Calculated properties

According to GGA-PBEsol, AlNi4PdP in P4/mmm has a near-Fermi-level density of states (DOS, window half-width ≈ 0.4 eV) of 0.298 states/eV per atom.
At the vdW-DF2 level, the neutral point defect Ag_Ca in Ag4LaMg2Ca in R-3m (32-atom host supercell) shows a near-Fermi-level density of states (DOS, window half-width ≈ 0.4 eV) of 0.551 states/eV per atom.
At the r²SCAN level, the neutral point defect V_Y in Sn3Y2La3 in P63/mcm (32-atom host supercell) shows a near-Fermi-level density of states (DOS, window half-width ≈ 0.4 eV) of 0.774 states/eV per atom.
At the LDA level, Sn4TiZrHf10Ge2 in Imm2 shows a near-Fermi-level density of states (DOS, window half-width ≈ 0.4 eV) of 0.539 states/eV per atom.
According to mTASK, the point defect Rh_Co in CoIr7 in Fm-3m (1 of 4 replaced) has a near-Fermi-level density of states (DOS, window half-width ≈ 0.4 eV) of 0.836 states/eV per atom, a spin polarization near the Fermi level of -0.63 % and a maximum local spin moment of 2.376 Bohr magnetons.
At the r²SCAN level, the point defect Co_Ni in Ni4TiHf2Si4 in Immm (1 of 12 replaced) shows a near-Fermi-level density of states (DOS, window half-width ≈ 0.4 eV) of 0.393 states/eV per atom.
At the GGA-PBEsol level, Ga substituting for Al in Ti3Mo3PtAl in R3 (1 in 4) shows a near-Fermi-level density of states (DOS, window half-width ≈ 0.4 eV) of 0.951 states/eV per atom.
At the r²SCAN level, the neutral point defect V_Mn (site 3 of 4) in Mn8NbHf3 in R3m (36-atom host supercell) (remark: doubtful) shows a near-Fermi-level density of states (DOS, window half-width ≈ 0.4 eV) of 0.907 states/eV per atom, a spin polarization near the Fermi level of 8.63 %, a total spin moment m_s of the cell of 30.16 Bohr magnetons and a maximum local spin moment of 2.780 Bohr magnetons.
At the SOGGA level, the point defect Sb_S in Pt4SSe6Te in P1 (1 of 4 replaced) shows a near-Fermi-level density of states (DOS, window half-width ≈ 0.4 eV) of 0.290 states/eV per atom.
At the HISS level, GaAuZr6 in Pm-3 shows a near-Fermi-level density of states (DOS, window half-width ≈ 0.4 eV) of 0.613 states/eV per atom.
At the AM05 level, the point defect K_Ta in Ta2Si in I4/mcm (1 of 16 replaced) shows a near-Fermi-level density of states (DOS, window half-width ≈ 0.4 eV) of 0.574 states/eV per atom.
According to r²SCAN, TiScN in Pnma has a near-Fermi-level density of states (DOS, window half-width ≈ 0.4 eV) of 0.726 states/eV per atom.
At the LDA level, Mo3Ta4 in R3m shows a near-Fermi-level density of states (DOS, window half-width ≈ 0.4 eV) of 0.813 states/eV per atom.
At the optB88-vdW level, IrTa in Pmma shows a near-Fermi-level density of states (DOS, window half-width ≈ 0.4 eV) of 0.777 states/eV per atom.
At the r²SCAN level, Zr3Nb2HfGeSi2 in Amm2 shows a near-Fermi-level density of states (DOS, window half-width ≈ 0.4 eV) of 0.454 states/eV per atom.
According to HSE, Ga substituting for Zn in Ba3Mg2Zn in P4/mmm (1 in 4) has a near-Fermi-level density of states (DOS, window half-width ≈ 0.4 eV) of 0.758 states/eV per atom.